Compound  Space group  Case  Functional  Remark  Result
NbNaO$_2$S  #123  external pressure of 15 GPa  BLYP  doubtful  directionally averaged hole effective mass (harmonic mean) 0.203 mₑ
CeBaO$_2$F$_2$  #160  under biaxial strain of +1% in the (10$\bar{1}$0) plane  GGA-PBE  doubtful  directionally averaged hole effective mass (harmonic mean) 8.890 mₑ
InF3  Pm-3m  -2.4% biaxial strain in the (001) plane  LDA  doubtful  directionally averaged hole effective mass (harmonic mean) 2.886 mₑ
GeSi$_5$C$_6$  #156  uniaxial [11$\bar{2}$0] strain of +3%  GFN1-xTB (tight binding)  -  directionally averaged hole effective mass (harmonic mean) 0.903 mₑ; ΔE vs. the undeformed cell 10.54 meV/atom; applied uniaxial stress (σ > 0 for tension) 9.755 GPa
YInAlN3  I4mm  -  GGA-PBEsol  -  directionally averaged hole effective mass (harmonic mean) 0.301 mₑ
cubic perovskite rubidium cadmium fluoride  -  -  PBE+D4  doubtful  directionally averaged hole effective mass (harmonic mean) 0.981 mₑ
2H-copper scandium oxide  #194  -  GGA-PBEsol  doubtful  directionally averaged hole effective mass (harmonic mean) 1.843 mₑ
InGa$_3$Al$_2$N$_6$ (indium gallium aluminum nitride)  #8  uniaxial [010] strain of -1%  rSCAN  doubtful  directionally averaged hole effective mass (harmonic mean) 0.646 mₑ